Computed values

## ordered Sn$_{0.5}$Ge$_{1.5}$SiN$_4$ [Pm], +2.4% strain applied along the [100] axis
PBE+D3(BJ) results
mean electron mass: 0.31 electron masses

## Lu1 Nb1 O6 Pb2 [P4/mmm]
AM05 results
remark: doubtful
mean electron mass: 0.45 electron masses

## Al1 B1 Ga1 P3 [C222$_1$], applied [010]–[001] shear of +3%
DFT (PBEsol) results
mean electron mass: 0.34 electron masses

## Ba2 O9 Sn3 Sr1 [P2/m], keeping the Ba$_2$SrTi$_3$O$_9$ lattice
vdW-DF-cx results
mean electron mass: 0.23 electron masses

## S2 Se1 Zn3 [P3m1], (0001) plane strained biaxially by +3%
optB88-vdW results
mean electron mass: 0.13 electron masses

## Ba2CaWS6 [I4/m], +1% biaxial strain in the (100) plane
rSCAN results
remark: doubtful
mean electron mass: 0.44 electron masses

## ordered GeS$_{0.5}$Se$_{0.5}$ [Pmn2$_1$]
DFT (LDA) results
mean electron mass: 0.20 electron masses

## Ge5 Hf1 N8 [R$\bar{3}$m]
mBJ results
mean electron mass: 0.22 electron masses